Relaxed structures from a DFT study of interstitial O near the interface of Hf0.5Zr0.5O2/SiO2 on Si(001)

They can include metastable forms and reference structures, such as a clean host or a free molecule. Learned potentials proposed many of the starting structures, and made any amorphous part.

A periodic cell (H8Hf34O261Si244Zr32, charge -1, net moment 1 μB), relaxed in HSE06:
579
Lattice="10.8885 10.8885 0 -10.8885 10.8885 0 1.0861 -0.355 38.0228" pbc="T T T"
O -7.844 8.27 0.011
O -8.051 13.613 0.147
O -2.527 8.063 0.22
O 2.924 13.576 0.202
O -2.575 19.008 0.207
Si -1.406 9.234 0.267
Si -6.864 14.723 0.27
Si 4.076 14.724 0.311
Si -1.416 20.142 0.253
Si 1.594 1.712 0.411
Si 2.028 7.049 0.381
Si 2.04 17.93 0.373
Si -3.664 6.945 0.512
Si -6.75 9.398 0.46
Si 4.137 9.381 0.46
Si 1.685 12.561 0.489
Si -3.673 17.853 0.493
Si -1.69 3.565 0.63
Si -3.663 12.349 0.595
Si 7.533 12.673 0.587
Si -1.067 15.12 0.613
Si 0.261 19.027 1.542
Si 0.269 8.138 1.561
Si -8.047 10.947 1.637
Si 3.042 5.445 1.719
Si -2.404 10.828 1.732
Si 2.886 10.915 1.698
Si 8.506 10.89 1.722
Si -5.254 13.634 1.65
Si 5.71 13.658 1.689
Si 3.055 16.336 1.729
Si -2.557 5.369 1.826
Si -5.222 8.18 1.764
Si 5.659 8.173 1.764
Si 0.117 2.746 1.865
Si 0.199 13.657 1.888
Si -2.539 16.353 1.875
Si -1.081 6.785 3.014
Si -9.346 9.526 3.001
Si 1.546 9.515 3.028
Si -6.635 12.272 3.013
Si 4.319 12.263 3.026
Si 1.576 4.144 3.077
Si -6.523 6.791 3.137
Si 4.359 6.781 3.132
Si -3.827 9.523 3.094
Si 7.059 9.561 3.062
Si -1.119 12.202 3.141
Si -3.92 14.947 3.105
Si 1.631 15.035 3.124
Si -1.076 17.741 3.066
Si -1.088 1.279 3.204
Si -3.936 4.095 3.188
Si -2.46 8.132 4.413
Si -7.958 8.184 4.39
Si 2.932 8.169 4.404
Si -5.243 10.908 4.385
Si 5.666 10.902 4.413
Si -7.962 13.624 4.415
Si -2.524 13.586 4.433
Si 2.981 13.621 4.43
Si -2.461 19.083 4.425
Si -2.515 2.694 4.459
Si 0.233 5.476 4.452
Si -10.613 10.828 4.508
Si 0.252 10.854 4.471
Si -5.205 16.32 4.504
Si 0.244 16.376 4.456
Si -5.224 5.459 4.554
Si -1.135 4.081 5.79
Si 4.28 4.078 5.804
Si -3.812 6.813 5.836
Si 1.586 6.83 5.795
Si -6.586 9.538 5.767
Si -1.13 9.502 5.798
Si 4.305 9.53 5.773
Si -3.891 12.243 5.782
Si 1.615 12.25 5.79
Si 7.01 12.243 5.808
Si -9.278 12.253 5.813
Si -1.138 14.974 5.771
Si 4.29 14.968 5.842
Si -3.817 17.704 5.801
Si 1.593 17.731 5.797
Si -1.128 20.403 5.836
Si 2.936 5.463 7.144
Si -5.212 8.185 7.149
Si 5.678 8.173 7.143
Si -2.51 10.88 7.119
Si -5.233 13.61 7.144
Si 0.228 13.61 7.136
Si 0.224 2.72 7.157
Si -2.477 5.43 7.189
Si 0.226 8.158 7.169
Si -7.92 10.898 7.171
Si 2.963 10.895 7.164
Si 8.386 10.891 7.152
Si 5.667 13.609 7.168
Si -2.479 16.328 7.167
Si 2.932 16.359 7.156
Si 0.229 19.043 7.183
Si -1.157 1.365 8.51
Si -3.865 4.07 8.528
Si 1.582 4.108 8.5
Si -6.576 6.808 8.509
Si -1.127 6.805 8.544
Si 4.31 6.803 8.503
Si -9.298 9.525 8.515
Si -3.845 9.542 8.509
Si 1.588 9.521 8.509
Si 7.042 9.534 8.511
Si -1.158 12.245 8.48
Si -6.558 12.263 8.531
Si 4.325 12.258 8.532
Si -3.872 14.963 8.503
Si 1.575 14.997 8.498
Si -1.129 17.688 8.543
Si 2.97 2.777 9.849
Si 0.183 10.863 9.835
Si 11.076 10.863 9.847
Si 2.966 13.666 9.846
Si -5.224 5.441 9.877
Si 0.228 5.439 9.893
Si 5.664 5.438 9.87
Si -7.92 8.177 9.875
Si -2.507 8.172 9.887
Si 2.967 8.175 9.87
Si 8.382 8.168 9.889
Si -5.179 10.908 9.877
Si 5.706 10.902 9.878
Si -2.526 13.59 9.862
Si 8.364 13.591 9.889
Si 0.224 16.323 9.894
Si 1.578 1.375 11.088
Si 1.573 12.262 11.081
Si -1.184 4.086 11.214
Si -3.885 6.813 11.232
Si 1.6 6.816 11.228
Si 7.001 6.809 11.228
Si -6.517 9.533 11.21
Si 4.368 9.529 11.209
Si -1.19 14.967 11.204
Si 1.598 17.703 11.227
Si 4.331 4.1 11.281
Si -1.169 9.534 11.272
Si 9.72 9.532 11.276
Si -3.848 12.243 11.295
Si 7.035 12.237 11.303
Si 4.328 14.989 11.282
Si 0.189 2.651 12.447
Si -7.905 10.97 12.416
Si 2.979 10.969 12.411
Si 0.184 13.536 12.442
Si -2.538 5.461 12.589
Si 2.979 5.513 12.615
Si -5.193 8.178 12.643
Si 0.232 8.169 12.586
Si 5.694 8.176 12.64
Si -2.539 16.345 12.581
Si 2.977 16.401 12.616
Si 0.233 19.055 12.588
Si -2.545 10.845 12.705
Si 8.342 10.842 12.709
Si -5.198 13.614 12.668
Si 5.686 13.614 12.671
Si 1.545 4.042 13.718
Si 1.541 14.928 13.714
Si -9.209 9.6 13.752
Si 1.678 9.601 13.751
Si -1.147 6.816 13.941
Si -6.597 12.201 13.941
Si -1.094 12.207 13.937
Si 4.286 12.2 13.939
Si 9.795 12.208 13.938
Si -1.149 17.7 13.936
Si -3.866 15.009 14.034
Si 7.02 15.009 14.038
Si -6.626 6.924 14.057
Si 4.263 6.922 14.057
Si -3.872 9.476 14.159
Si 7.014 9.473 14.159
Si 2.633 2.518 15.079
Si 0.055 5.177 15.075
Si 2.628 13.405 15.077
Si 0.053 16.064 15.072
Si 0.572 0.181 15.17
Si -2.157 2.963 15.202
Si -7.598 8.78 15.23
Si 3.288 8.777 15.228
Si -5.776 10.401 15.24
Si 5.108 10.399 15.238
Si 0.57 11.069 15.169
Si -2.158 13.852 15.199
Si -5.028 5.77 15.327
Si 5.861 5.766 15.324
Si -2.636 7.845 15.477
Si 8.25 7.841 15.472
O 1.573 1.392 15.6
O 1.569 12.281 15.604
O -1.039 4.079 15.669
O -1.039 14.967 15.668
O -3.815 6.763 15.773
O 7.073 6.76 15.776
H 0.839 5.799 16.163
H 0.84 16.689 16.156
O 3.047 3.322 16.424
O 3.047 14.215 16.419
O -2.716 13.09 16.53
O 8.18 13.087 16.535
O 0.331 10.25 16.569
H -5.494 10.826 16.64
H 5.391 10.825 16.638
O 0.334 21.142 16.572
O 5.118 5.407 16.726
O 2.507 8.662 16.696
O 5.117 16.31 16.732
O 2.514 19.559 16.7
O -1.963 18.999 16.949
O -1.967 8.107 16.959
Si 1.303 9.372 17.548
Si 1.305 20.264 17.55
O -4.416 14.452 17.905
O 6.481 14.465 17.891
Si 2.58 3.391 17.972
O -0.845 5.938 17.998
Si -3.031 13.624 18.026
Si 7.859 13.629 18.027
Si 2.581 14.283 17.967
O -0.848 16.827 17.989
O 1.065 4.002 18.089
Si 5.309 4.658 18.136
O 1.066 14.894 18.083
Si 5.312 15.552 18.138
Si -1.091 7.526 18.209
O 0.35 8.26 18.227
Si -1.089 18.415 18.2
O 0.354 19.145 18.221
O -1.667 3.504 18.501
O -1.668 14.392 18.495
O 3.822 4.217 18.637
O -8.241 12.803 18.594
O 2.647 12.806 18.587
O 3.826 15.105 18.634
Si -0.39 15.409 18.65
Si -0.388 4.52 18.658
O -8.912 10.276 18.711
O 1.982 10.275 18.701
O -3.434 12.421 18.995
O 7.441 12.435 19.003
O -4.957 5.585 19.313
O 5.927 5.587 19.305
Si 2.058 11.66 19.546
O -1.866 7.77 19.636
Si -8.832 11.661 19.555
O -1.863 18.666 19.625
O 0.549 1.259 19.922
O 0.547 12.14 19.91
O -4.255 10.114 19.998
O 6.628 10.121 19.998
O -0.174 4.763 20.228
O -0.178 15.655 20.219
Si -3.377 11.463 20.285
Si 7.509 11.468 20.286
O -1.785 11.158 20.464
O 9.102 11.169 20.461
Si -4.519 5.231 20.835
Si -4.529 16.123 20.828
O -7.964 11.504 20.898
O 2.926 11.505 20.888
Si -0.524 1.046 21.086
O -3.073 4.585 21.107
Si -0.521 11.928 21.079
O -3.083 15.478 21.101
Si -1.689 8.021 21.236
Si -1.688 18.916 21.225
Hf -4.902 8.835 21.337
Hf 5.978 8.842 21.337
O -4.532 6.706 21.523
O 6.349 6.713 21.508
O -5.622 15.092 21.469
O 5.276 15.087 21.473
O -0.51 8.972 21.597
O -0.508 19.866 21.59
O 3.242 5.792 21.712
O -3.829 12.127 21.674
O 7.061 12.126 21.678
O 3.253 16.684 21.709
Zr -1.174 4.495 21.849
Zr -1.182 15.38 21.837
O -0.873 2.437 21.91
O -6.749 8.269 21.912
O 4.13 8.269 21.905
O -0.87 13.322 21.897
O -3.031 8.605 22.043
O 7.856 8.611 22.028
O -1.567 6.62 22.093
O -1.566 17.512 22.077
O 2.85 3.178 22.207
Si 3.879 4.403 22.241
O 1.543 7.718 22.195
O 2.855 14.07 22.201
Si 3.887 15.292 22.238
O 1.549 18.608 22.192
Si 3.011 7.221 22.415
O 0.117 11.188 22.372
O 11 11.193 22.379
Si 3.017 18.11 22.415
O -5.466 10.287 22.627
O 5.392 10.305 22.616
Hf -7.756 11.966 22.816
Hf 3.139 11.961 22.806
O 0.385 4.811 23.187
Zr 0.681 9.254 23.16
O 0.385 15.701 23.163
Zr 0.688 20.149 23.152
O -8.308 9.998 23.306
O 2.574 9.998 23.308
Zr -3.313 17.566 23.35
Zr -3.311 6.673 23.37
Hf -4.31 11.774 23.578
Hf 6.567 11.775 23.576
O -6.005 12.849 23.607
O 4.879 12.856 23.613
O 1.58 12.734 23.74
O 1.572 1.851 23.755
O -4.435 15.95 23.85
O 3.83 4.629 23.894
O -4.432 5.055 23.862
O 3.834 15.522 23.89
O -2.045 15.801 23.946
Hf -0.467 1.577 23.992
O -2.044 4.905 23.969
Hf -0.464 12.462 23.978
O -2.487 12.9 24.026
O 8.395 12.901 24.039
O 3.338 7.24 24.082
O -5.016 7.647 24.092
O 5.865 7.655 24.066
O 3.344 18.131 24.084
Hf 1.837 3.855 24.229
Zr -6.456 9.236 24.177
Zr 4.423 9.236 24.173
Hf 1.834 14.745 24.206
O 0.571 7.855 24.714
Zr -0.47 16.959 24.748
O 0.578 18.763 24.708
Zr -0.472 6.05 24.785
O -2.173 7.475 24.834
O -0.272 10.661 24.79
O 10.624 10.665 24.795
O -2.173 18.385 24.794
O 6.221 10.192 24.933
Hf 5.031 5.965 25.03
O -4.665 10.2 24.954
Hf 5.027 16.846 25.036
O -7.196 11.25 25.107
O 3.7 11.243 25.114
Zr -3.394 14.547 25.053
Zr 7.493 14.539 25.068
O 0.101 3.092 25.311
O 0.108 13.977 25.283
O 1.377 5.506 25.495
O 1.377 16.405 25.467
O -4.32 12.615 25.562
O 6.558 12.605 25.571
Zr -6.353 13.123 25.771
Zr 4.521 13.113 25.779
O 2.695 3.033 25.948
O 2.694 13.931 25.931
O -5.313 14.95 25.96
O 5.57 14.94 25.97
Hf 2.138 7.342 26.069
O -7.19 8.8 26.078
O 3.686 8.796 26.074
Hf 2.139 18.233 26.063
O 6.687 6.318 26.345
O -4.194 6.287 26.366
O 3.749 6.071 26.558
O -2.279 9.78 26.591
O 8.596 9.797 26.558
O -1.111 16.937 26.607
O 3.747 16.958 26.563
O -1.107 6.015 26.657
Hf -2.597 7.602 26.844
Hf 8.297 7.619 26.813
Hf 10.513 10.447 26.844
Hf -0.374 10.477 26.846
Zr -4.077 10.666 26.835
Zr 6.807 10.671 26.812
O 1.447 0.802 26.921
O 1.25 9.14 26.932
O 1.452 11.685 26.904
O -2.905 14.695 26.935
O 1.278 20.044 26.921
O -2.919 3.76 26.966
Zr -7.876 10.504 26.962
Zr 3.004 10.491 26.971
O -0.962 12.388 27.117
O 9.921 12.37 27.121
Hf 0.913 2.734 27.222
Hf 0.917 13.63 27.198
O -6.181 11.806 27.383
O 4.687 11.798 27.399
O -4.363 8.809 27.616
O 6.504 8.845 27.627
Zr 6.48 15.823 27.941
Zr -4.383 15.86 27.941
O -0.915 18.886 28.04
O 1.891 6.895 28.105
O -0.946 7.927 28.11
O 1.871 17.775 28.094
O 7.247 12.05 28.244
O -3.62 12.082 28.219
O -0.486 14.848 28.169
O -0.521 3.936 28.265
O 2.229 3.789 28.391
O 2.242 14.663 28.385
Hf 8.855 13.406 28.459
Hf -2.016 13.465 28.454
O -5.993 14.595 28.478
O 4.899 14.553 28.493
O -2.858 17.138 28.539
Zr 3.354 5.489 28.556
O -2.879 6.175 28.591
Zr 3.33 16.374 28.561
Hf -0.947 5.877 28.823
Hf -0.915 16.797 28.781
O -5.7 6.403 28.899
O 5.198 6.437 28.899
O -8.123 9.735 28.944
O 2.763 9.718 28.942
O -0.289 10.342 28.93
O 10.609 10.373 28.931
Zr 0.808 8.531 29.049
Zr 0.822 19.454 29.042
Zr -5.272 12.848 29.259
Zr 5.576 12.788 29.281
O 0.906 1.89 29.433
Hf -5.119 8.328 29.447
O 0.896 12.767 29.413
O -3.609 14.406 29.434
Hf 5.757 8.361 29.46
O 7.274 14.365 29.483
O -5.474 10.454 29.673
O 5.379 10.494 29.719
O -7.148 12.41 29.939
O 3.707 12.407 29.977
O 0.175 6.946 30.191
O 0.174 17.9 30.16
Hf 2.354 2.972 30.28
O -1.646 12.777 30.306
O 9.239 12.778 30.343
Hf 2.312 13.864 30.282
O 2.916 5.102 30.446
O -3.518 8.142 30.437
O 2.881 15.991 30.447
O 7.345 8.226 30.476
Hf -7.251 10.383 30.573
Hf 3.579 10.378 30.597
O -1.312 15.69 30.559
Zr -0.045 11.406 30.655
Zr 10.882 11.398 30.663
O -1.358 4.677 30.828
O -6.48 8.472 30.95
O 4.407 8.498 30.978
O 0.9 9.374 30.959
O 0.877 20.286 30.966
O -5.09 13.444 31.291
O 5.8 13.444 31.343
Zr -2.952 14.175 31.531
Zr 7.895 14.152 31.484
O 1.968 0.88 31.672
O 1.047 3.711 31.714
O 1.929 11.761 31.7
O 0.967 14.603 31.672
Si -0.436 15.427 31.905
Si -0.315 4.518 32.039
Si -3.173 8.401 31.99
Si 7.686 8.438 32.036
O -3.898 15.9 32.068
O 3.473 3.381 32.165
O -3.795 4.952 32.198
Hf 0.279 7.88 32.215
O 3.43 14.278 32.175
Hf 0.246 18.767 32.201
O 2.402 7.227 32.339
O -1.704 7.873 32.263
O -3.449 9.95 32.298
O -1.06 11.003 32.339
O 2.364 18.096 32.329
O -1.736 18.789 32.285
O 7.445 9.989 32.402
O 9.869 11.022 32.369
Zr 2.374 16.063 32.536
Zr 2.512 5.199 32.55
Si -6.068 13.503 32.583
Si 4.778 13.523 32.613
O 0.268 16.713 32.618
O 0.339 5.83 32.698
O -7.66 9.851 32.739
O -3.202 12.558 32.666
O 7.793 12.62 32.719
O 3.207 9.861 32.77
O -1.43 14.576 32.797
O -4.35 7.609 32.855
O 6.498 7.631 32.888
Hf -6.842 7.934 32.999
Hf 4.065 7.974 33.039
Si -2.546 11.136 32.96
Si 8.398 11.16 33.01
O -6.62 12.017 32.964
O 4.237 12.032 32.983
O 4.729 5.987 33.08
Si -8.126 11.37 33.054
Si 2.732 11.38 33.082
O 4.761 16.868 33.062
O -1.097 3.605 33.167
Si -4.492 5.971 33.206
Si 6.385 5.963 33.177
O -5.467 14.216 33.923
O 0.301 8.714 34.021
O 5.397 14.214 33.956
O 0.309 19.563 34.023
O 1.942 0.776 34.381
O 1.946 11.653 34.432
O 2.43 5.25 34.509
O 2.43 16.14 34.491
O -3.686 5.852 34.621
O -2.729 10.882 34.571
O 8.272 10.97 34.634
O -3.654 16.688 34.569
Si -0.881 3.445 34.817
O 3.41 7.671 34.905
O 3.425 18.56 34.878
O 0.636 2.878 35.172
O -1.572 18.244 35.334
O 3.48 2.542 35.418
O -1.238 4.91 35.389
O -1.618 7.462 35.354
O -2.075 13.229 35.377
O 8.824 13.398 35.351
Si -5.783 13.681 35.441
O 0.7 13.694 35.425
Si 1.964 1.937 35.52
Si 2.454 6.503 35.529
Si -0.13 8.146 35.454
O 3.526 13.372 35.5
Si 5.133 13.677 35.484
O -1.258 15.665 35.469
Si 2.49 17.387 35.516
Si -0.114 18.985 35.453
Si -2.387 6.058 35.578
Si -3.133 12.029 35.626
O -4.723 12.444 35.586
O 6.236 12.471 35.61
Si 2.023 12.743 35.637
Si -2.372 16.855 35.568
Si 7.841 12.142 35.653
O 0.948 7.009 35.846
Si -0.839 14.147 35.849
O 0.991 17.887 35.876
O -0.086 9.226 36.702
O -5.449 14.674 36.697
O 5.471 14.676 36.733
O -0.095 20.093 36.68
O 1.88 1.239 36.985
O 2.9 5.932 36.988
O 2.985 16.826 36.962
O -3.002 5.983 37.082
O -2.902 11.447 37.118
O 2.01 11.972 37.067
O -3.015 16.866 37.073
O 8.177 11.691 37.16
H -0.125 3.641 37.325
H -5.031 9.6 37.261
H 5.86 9.616 37.277
O -0.826 13.984 37.464
O 4.129 7.907 38.009
H 0.975 15.699 37.981
